First-principles data

- F2MnS6 (C2/m), antiferromagnetic order between adjacent (010) planes: DFT-HSE06 computed energy band gap 2.48 eV
- GeNb2Se2 (R-3m), uniaxially strained by -1.2% along [1-100]: OFR2 computed energy band gap 0.00 eV